DFT results

1. NiRh2V (P4/mmm), on the lattice of TiRh2Ni: PBEsol magnetization M 0.0 μ_B/atom